First-principles data

SiCl$_{4}$ on the 0.25 ML hcp-O (2×2) precovered Ru(0001) surface, coverage 0.99 per nm², intact by r²SCAN+rVV10 (remark: not checked against measurements; at best metastable, as a reacted form is lower in r2SCAN+rVV10) → adsorption energy E$_{ads}$ (negative = exothermic) -0.79 eV
Co-for-Al substitution at the Σ5 (310)[001] symmetric tilt grain boundary in RuAl of CsCl type, one solute atom per 0.84 nm² by DFT-PBEsol (remark: not checked against measurements) → lowest segregation energy, referenced to a substitutional site in bulk RuAl (negative values favour segregation) -0.41 eV
diamond cubic Si (space group Fd-3m), B migration by the vacancy mechanism, path: the lowest for long-range travel, on Si's site, paired with a vacancy of Si, charge 0 by DFT-r2SCAN → barrier height for migration 2.49 eV
removal of one chlorine atom from an isolated MoCl$_{2}$Br$_{3}$ molecule to leave MoClBr$_{3}$ by ωB97M-V//ωB97X-D3(BJ) (remark: not checked against measurements) → energy required to break the bond at T = 0 K 1.66 eV